Calculated properties

With LC-ωPBE-D3(BJ)/SMD//B3LYP-D4, we obtain for Si-Si oxidation in SiF3-SiH3 (Si cluster model) by aqueous H2O2 + NH3 (3 more H2O in the explicit shell, preassociated etchant at 1 mol/L, alternative to the lowest route, oxidation via several elementary steps) (remark: this method missed its lab check) a maximum Gibbs energy rise from the reactants or any minimum to a later transition state at 25 °C of 56.0 kJ/mol. Calculations on the band of the antisymmetric W-F stretch of F bonded to Mo and W (the higher in wavenumber of 2 such; one mode per cell) at the reacting site before the step WF4* → WF3* + F* (earlier: WF6 dissociates at its bond to F, then the fragment gives F to the face) on clean Mo(110) (supercell cross-section 1.1 nm²) with rev-vdW-DF2 (remark: such values missed their lab check in r2SCAN+rVV10) yield a harmonic frequency of 506 cm⁻¹. Calculations on the reaction CH3Cl(g) → CH3* + Cl* (dissociative adsorption) at two neighbouring atoms of a step's edge (bare Si and bare Si) on H-covered 4H-SiC(000-1) with bilayer steps, apart from the reacting sites (periodic surface cell, 2.62 nm²) with RPBE//r2SCAN+rVV10 (remark: not checked against measurements; a structure isn't fully relaxed; its electronic state is in doubt) yield an energy of the product relative to the separated reactants of -3.61 eV. Calculations on a Li–Ge defect pair (Li_i–Ge_Si) in alpha-quartz SiO2 in P3_221 (charge -1, atom: Ge with 3 O at 1.86 to 1.94 Å, part of the defect) with HSE06 ΔSCF on r2SCAN geometries (remark: such values missed their lab check) yield a Ge 2p BE shift referenced to the germanium-on-silicon defect with charge 0 of -3.11 eV. With r2SCAN (VASP), we obtain for Hf substituting for Ag at the (111) coherent twin boundary in Ag in Fm-3m a Bader charge of Hf at the site nearest the fault plane of 1.6 e, a d_min(Hf–Ag) at the site closest to the fault plane of 2.909 Å, a distance of the Hf atom from its nominal position when occupying the site nearest the fault plane of 0.00 Å, a QTAIM charge of Hf at a site remote from the fault of 1.6 e, a shortest nearest-neighbour distance d(Hf–Ag) at a site remote from the fault of 2.908 Å and an off-center displacement of Hf far from the fault of 0.00 Å. With rev-vdW-DF2, we obtain for the reaction H2O* → OH* + H* on Ru(0001) precovered with 1.3 COD per nm² (1.59 nm² cell, cod: 1,5-cyclooctadiene) (remark: this method missed its lab check on clean surfaces' barriers; any barrier to entering the layer is left out) a TS energy vs. gas-phase reactant of 0.13 eV. Calculations on an O atom (bonded to 2 In and 1 Zn; 3.71 Å from the defect) at an O vacancy (charge +2; the missing O was bonded to 2 In and 1 Zn; nearest metals Zn at 2.3 Å, In at 2.3 Å, In at 2.8 Å, In at 3.1 Å and In at 3.2 Å) in In-Ga-Zn oxide (amorphous, 2:1:3 metal atomic ratio) with HSE06 on r2SCAN geometries (remark: such values missed their lab check; a learned potential made the glass) yield a C_Q (e²qQ/h) of ¹⁷O of 4.18 MHz. With r2SCAN with HSE06 band edges + a polaron self-interaction correction, we obtain for B-site Sr (SrB) in c-BN (remark: not converged with the cell's size; the host's gap may be too narrow; this method missed its lab check) a (0/-1) level relative to the valence band maximum of 2.30 eV and a (0/-1) level's depth below the conduction band minimum of 3.49 eV. Calculations on a vacancy of Al next to interstitial H in θ-Al2O3 in C2/m (charge +1, spin 3/2, on the Al site with 4 O at a mean 1.77 Å, about Cs symmetry, nucleus: O with 3 Al at 1.80 to 1.94 Å, 4.76 Å from the atom with the most spin, mean of 2 alike) with HSE yield a smallest-magnitude principal value of the ¹⁷O hyperfine tensor of 11.9 MHz, a principal component of A(¹⁷O) with the second-largest magnitude of 12.2 MHz, a largest-magnitude principal value of the ¹⁷O hyperfine tensor of -65.4 MHz and a core spin-polarisation contribution to A_iso(¹⁷O) of 21.9 MHz. Calculations on the reaction Al* + 3 F* + 2 pyridine(g) → Al vacancy + AlF3(py)2(g) (py = pyridine) at a top Al atom (originally bonded to 6 F) on α-AlF3(01-12) at its sixfold site (1.92 nm² cell) with RPBE//r2SCAN+rVV10 (remark: not checked against measurements) yield an overall reaction energy, normalised to the number of atoms removed of 1.38 eV. Calculations on the aqueous cleavage of the Si-O bond of Si(OH)3-OSi(CH3)3 (a cluster model of a silylated oxide or low-k film) by HF (3 additional explicit water molecules, 1 M etchant, associative mechanism) with r2SCAN-D4/SMD//B3LYP-D4 (remark: this method missed its lab check; the change with temperature is unreliable) yield a log10 of the per-bond transition state theory rate in s⁻¹ at 80 °C in 1 M etchant of 3.2. With transition-state theory on r2SCAN+rVV10, we obtain for the reaction P=O + H2 → P(H)-OH of one molecule with one P=O bond in phosphosilicate glass with one P to eight Si (modelled as Si32P4O74) (at one 1.46 Å bond picked for a low transition state, with the attacked P bonded to 4 O, and the double bond's O to 1 P) (remark: not checked against measurements; the glass is a bond-switching model; other bonds change too; may be several orders of magnitude too high; the highest of 2 saddles; rough, as the saddle's unstable mode wasn't resolved; no tunnelling or back reaction) a log10 of the rate constant in s⁻¹ from the pre-reaction complex at 25 °C of -19.1 and a common logarithm of the rate per bond in s⁻¹ at sorption equilibrium with 1 bar of gas at 25 °C of -24.6. With B2GP-PLYP-D3(BJ)//ωB97X-D3(BJ), we obtain for the gas-phase dissociative ionization e⁻ + Mg(NH2)(NHtBu) → Mg(NH2)⁺ + NHtBu + 2 e⁻ (remark: not checked against measurements) a 0 K thermochemical threshold energy of 10.44 eV. With r2SCAN on r2SCAN+rVV10 geometries, we obtain for a Zr atom (in Cl3Zr; bonded to 3 Cl, and to 3 O of the surface) of the adsorbed product of the step O-H* + ZrCl4 → O-ZrCl3* + HCl on hydroxylated hexagonal La2O3(0001), with 10.0 OH per nm² (coverage 0.83 per nm²) (remark: one of several forms of this termination; the surface is metastable, as it has a lower form; the product may have lower forms; a little less sure, as it converged slowly) an atoms-in-molecules (AIM) charge on Zr with the core vacancy present and its charge counted of 2.52 e and a number of electrons gained by the adsorbate on core-hole formation from Bader analysis, which overestimates the charge transfer of 0.55. Calculations on gaseous GaH2(NEt2) (name: (diethylamido)dihydridogallium) with G0W0@ωB97X-D3(BJ)//ωB97X-D3(BJ) (remark: not checked against measurements) yield an electron binding energy of occupied level 14, numbered downward from the highest with degenerate levels taken together of 20.8 eV, an electron binding energy of occupied level 15, numbered downward from the highest with degenerate levels taken together of 22.8 eV, an electron binding energy of occupied level 16, numbered downward from the highest with degenerate levels taken together of 24.2 eV, an electron binding energy of occupied level 17, numbered downward from the highest with degenerate levels taken together of 25.8 eV and an electron binding energy of occupied level 18, numbered downward from the highest with degenerate levels taken together of 27.5 eV. With optB88-vdW//rev-vdW-DF2, we obtain for the reaction tmm* → CH2C(CH)CH2* + H* on Al/Cu-terminated η2-CuAl(001) (axes b < c < a) (tmm: trimethylenemethane) (remark: not checked against measurements) an energy of reaction with all species adsorbed separately of 0.87 eV.